Simulation summary

At the harmonic transition-state theory on optB88-vdW//rev-vdW-DF2 level, loss of one H atom from adsorbed SiHOH to the surface, forming SiOH* and H*, on Si-terminated MoSi₂(112) in the tetragonal phase (remark: the same calculation in rev-vdW-DF2 missed its lab check on barriers) shows a log₁₀ of the forward rate constant k_f (s⁻¹) at 200 °C of 4.8, a log₁₀ of the forward rate constant k_f (s⁻¹) at 300 °C of 6.2 and a log₁₀ of the forward rate constant k_f (s⁻¹) at 400 °C of 7.1.
According to LAK on r²SCAN geometries, a Ga atom (bonded to 4 O; 3.39 Å from the defect) at an O vacancy (charge 0; the missing O was bonded to 1 In and 2 Ga; nearest metals Ga at 1.5 Å, Ga at 1.6 Å, In at 2.3 Å, Zn at 3.1 Å and Ga at 3.4 Å) in amorphous In-Ga-Zn oxide (In:Ga:Zn = 1:1:2) (remark: such values missed their lab check; a learned potential made the glass) has a NQCC C_Q for Ga-71 of 18.6 MHz.
At the r²SCAN-D4//ωB97X-D3(BJ) level, the gas-phase dissociative ionization e⁻ + GaMe2(AsH3) → GaMe(AsH3) + CH3⁺ + 2 e⁻ (remark: not checked against measurements) shows a thermochemical threshold E_th(0 K) of 11.74 eV.
At the r²SCAN on r²SCAN+rVV10 geometries level, a Cl atom (in a molecule with no bond to the surface; bonded to Hf) of intact adsorbed HfCp2Cl2 on amorphous SiO2 with 4.1 OH per nm² (coverage 0.69 per nm²) (remark: one small patch, and a learned potential made the glass; the surface is metastable, as it has a lower form) shows a Q_Bader of Cl (ground state) of -0.65 e, an atoms-in-molecules (AIM) charge on Cl with the core vacancy present and its charge counted of 0.06 e and a gain in QTAIM electron population of the adsorbate due to the core hole (exaggerates the charge transfer) of 0.04.
At the transition-state theory on r²SCAN+rVV10 level, the Mo monomer on a monolayer of W strained pseudomorphically to Ru(0001) (remark: not checked against measurements; the added element's arrangement is assumed) shows a Γ_hop per path in the easiest direction at 25 °C of 1.5e+08 s⁻¹, a Γ_hop per path in the easiest direction at 100 °C of 1.1e+09 s⁻¹, a Γ_hop per path in the easiest direction at 250 °C of 1.1e+10 s⁻¹ and a Γ_hop per path in the easiest direction at 400 °C of 3.9e+10 s⁻¹.
According to r²SCAN+rVV10, tetragonal (P42/nmc) Hf0.5Zr0.5O2 with Ce on 6.25% of the cation sites (clamped to the polar phase's (001) plane at 0% biaxial strain, in its own lowest orientation, one quasi-random Hf15Zr15Ce2O64 cell) (remark: not checked against measurements) has a shortest lattice parameter of the pseudocubic cell of 5.067 angstrom, a pseudocubic lattice parameter b_pc, with a_pc ≤ b_pc ≤ c_pc of 5.086 angstrom and a longest pseudocubic lattice parameter of 5.270 angstrom.
At the B3LYP-D4/C-PCM level, the fifth intermediate in the aqueous cleavage of the Si-N bond of Si(NH2)3-NHSiF3 (a cluster model of silicon nitride) by HF with H3O⁺ (3 further explicit waters, etchant at 1 mol/L, its parts already together, associative path; at this point: adduct) shows a Si–N_LG distance (LG: leaving group) of 2.045 angstrom.
According to r²SCAN, monoclinic (P21/c) Hf0.5Zr0.5O2 with Ge on 6.25% of the cation sites and uncompensated vacancies on 3.12% of the O sites (stress-free, one quasi-random Hf15Zr15Ge2O62 cell) (remark: not checked against measurements) has a shortest lattice parameter of the pseudocubic cell of 5.135 angstrom, a pseudocubic lattice parameter b_pc, with a_pc ≤ b_pc ≤ c_pc of 5.190 angstrom and a longest pseudocubic lattice parameter of 5.329 angstrom.
At the BEEF-vdW on rescaled rev-vdW-DF2 geometries level, Al in place of one Ir atom 2.3 Å below the Al/Ir-terminated IrAl(110) surface (remark: the same calculation in rev-vdW-DF2 missed its lab check on pure metals) shows a substitutional energy of Al at the Ir site (μ_Al and μ_Ir from the pure solids) of 1.21 eV and a segregation energy E_seg with respect to the same type of site at a depth of 4.4 Å (negative if this site is favoured) of -0.69 eV.
According to r²SCAN, an H atom (neighbours Zn at 1.60 Å (which has 3 O), In at 2.18 Å (5 O); nearest O at 2.60 and 2.85 Å) at an O vacancy holding one H (charge +1; as H on metal; the missing O was bonded to 2 In, 1 Ga and 1 Zn; nearest metals Zn at 1.9 Å, In at 2.2 Å, Ga at 2.4 Å, In at 2.6 Å and Zn at 3.1 Å) in amorphous oxide with a metal composition of In:Ga:Zn = 2:1:2 (remark: such values missed their lab check, which had only other elements; a learned potential made the glass) has a ²H C_Q of 0.065 MHz and an EFG asymmetry parameter η of 0.12.
At the binary-encounter-Bethe (BEB) theory on Hartree-Fock orbitals with an ωB97M-V threshold level, gaseous SbF (name: antimony monofluoride) (remark: not checked against measurements) shows a 70 eV total electron ionisation (EI) cross-section of 5.36 Å², a 100 eV total electron ionisation (EI) cross-section of 5.11 Å², a 200 eV total electron ionisation (EI) cross-section of 3.99 Å², a 500 eV total electron ionisation (EI) cross-section of 2.35 Å² and a 1000 eV total electron ionisation (EI) cross-section of 1.43 Å².
At the scalar-relativistic LDA level, the F–W pair (neutral atoms, isolated) (head-on approach along the lowest potential curve found, at the stated c.m. energy) (remark: not checked against measurements; lacks spin-orbit coupling, which matters here) shows a minimum internuclear distance at a collision energy of 1 eV of 1.366 angstrom, a minimum internuclear distance at a collision energy of 3 eV of 1.328 angstrom, a minimum internuclear distance at a collision energy of 10 eV of 1.235 angstrom, a minimum internuclear distance at a collision energy of 30 eV of 1.092 angstrom and a minimum internuclear distance at a collision energy of 100 eV of 0.886 angstrom.
According to r²SCAN ΔSCF, a random atom in amorphous oxide with a metal composition of In:Ga:Zn = 2:1:1 (non-defective) (remark: not checked against measurements; a learned potential made the glass) has an O 1s core-level shift (CLS) averaged over 56 sites and referenced to the mean O binding energy in the defect-free film of -0.03 eV, a lowest of 56 site-resolved oxygen 1s binding-energy shifts, with the oxygen mean in the defect-free film taken as zero of -0.74 eV, a shift in O 1s core-electron binding energy (ΔCEBE) from the O average of the film without defects, maximum of 56 sites of 0.54 eV, a site-to-site variation (1σ) in the O 1s core-level shift across 56 sites of 0.34 eV, an average O 1s binding energy of the 7 sites bonded to 2 In and 1 Ga minus the average for O in the defect-free film of -0.18 eV and an average O 1s binding energy shift of the 8 O atoms coordinated by 2 In, 1 Ga and 1 Zn, with respect to the O average in the defect-free film of 0.07 eV.
According to RPBE//r²SCAN+rVV10, the etch reaction ScF3(s) + 2 HBr(g) → ScFBr2(g) + 2 HF(g) of crystalline ScF₃ (space group Pm-3m) (remark: only r2SCAN+rVV10 has a lab check's verdict) has an overall reaction energy per removed atom of 2.74 eV.
At the r²SCAN on r²SCAN+rVV10 geometries level, one CO molecule in SiOCN (amorphous, 11 at% H, model formula Si₄₀O₄₀N₁₈C₁₀H₁₄) (guest in the most stable position of one cell, its centre 3.15 Å from the nearest atom of the empty glass, nearest guest–host pair O–H at 2.95 Å) (remark: not checked against measurements; the glass is a bond-switching model; for the intact gas, which may also react with the glass) shows a solution energy E_sol (gas-phase reference, negative = bound) of -0.15 eV.
At the ωB97X-D3(BJ) level, gaseous Mo(CNMe)⁺ (sextet, cation of: (methyl isocyanide)molybdenum) shows a ZPVE of 1.291 eV, a lowest normal-mode frequency (harmonic) of 133 cm⁻¹ and a max. harmonic vib. freq. of 3195 cm⁻¹.